Calculated properties

crystal & symmetry & case & theory & remark & result \\
\hline
orthorhombic CrLuO3 & - & biaxially strained by +2% in the (001) plane & DFT (PBEsol) & not the ground state; doubtful & energy relative to the unstrained cell 9.065 meV/atom \\
Sn3GeS8 & - & 2D sheet, uniaxially strained by +3% along a shortest lattice vector & DFT (PBE) & - & energy relative to the unstrained cell 6.649 meV/atom; uniaxial stress, positive in tension 1.755 N/m \\
Ge7Sn & P3m1 & -1.5% biaxial strain in the (0001) plane & SevenNet-l3i5 (machine-learned potential) & - & energy relative to the unstrained cell 3.422 meV/atom; mean in-plane stress, positive in tension -1.484 GPa \\
Al3InO6 & R3 & biaxially strained by +0.8% in the (0001) plane & DFT (PBEsol) & - & energy relative to the unstrained cell 1.748 meV/atom; mean in-plane stress, positive in tension 3.942 GPa \\
SnHfS2Se2 & Pm & biaxially strained by +1.6% in the (100) plane & PET-OMAD-S+D3(BJ) (machine-learned potential) & - & energy relative to the unstrained cell 4.641 meV/atom; mean in-plane stress, positive in tension 2.014 GPa \\
Ni3Hf2Si4 & Cmce & biaxially strained by +1% in the (001) plane & PET-MAD-S 1.6 (machine-learned potential) & - & energy relative to the unstrained cell 2.604 meV/atom; mean in-plane stress, positive in tension 3.088 GPa \\
TiHfCaBaO6 & I-4 & biaxially strained by -3% in the (001) plane & DFT-LDA & - & energy relative to the unstrained cell 24.12 meV/atom; mean in-plane stress, positive in tension -10.43 GPa \\
GaIn3Se3S & P3m1 & +2.4% (0001) biaxial strain, out-of-plane dimension fixed & PET-OMat-S+D3(BJ) (machine-learned potential) & - & energy relative to the unstrained cell 8.795 meV/atom; mean in-plane stress, positive in tension 2.018 GPa \\
trilayer nickelate Ni3La4O8 & - & biaxially strained by -1% in the (100) plane & DFT (PBE) & - & energy relative to the unstrained cell 2.400 meV/atom; mean in-plane stress, positive in tension -2.553 GPa \\
KLaTi2O6 & Amm2 & +2.25% shear strain between [100] and [001] & MACE-MPA-0 (machine-learned potential) & - & energy relative to the unstrained cell 1.780 meV/atom; shear stress 2.075 GPa \\
MgS2 & R-3m & shear strain of +1.5% between the [0001] and [1-100] directions & DFT (PBE) & - & energy relative to the unstrained cell 0.355 meV/atom; shear stress 0.352 GPa \\
ZnIr2B2 & I4/mmm & biaxially strained by -3.6% in the (001) plane & WC & doubtful & energy relative to the unstrained cell 31.30 meV/atom; mean in-plane stress, positive in tension -11.03 GPa \\
SiGe11 & P3m1 & +1.5% uniaxial strain along [11-20] & Tersoff (force field) & - & energy relative to the unstrained cell 2.249 meV/atom; uniaxial stress, positive in tension 2.143 GPa \\
AlCuMn2 & Pmmm & shear strain of +1.5% between the [010] and [100] directions & MACE-MPA-0 (machine-learned potential) & - & energy relative to the unstrained cell 1.055 meV/atom; shear stress 1.728 GPa \\
Ba2ZrTiO6 & Fm-3m & +1.5% uniaxial strain along [110] & rigid-ion Morse (force field) & - & energy relative to the unstrained cell 2.209 meV/atom; uniaxial stress, positive in tension 3.413 GPa \\
4H-SiC & - & biaxially strained by +0.5% in the (0001) plane & DFT (PBEsol) & - & energy relative to the unstrained cell 0.932 meV/atom; mean in-plane stress, positive in tension 2.928 GPa \\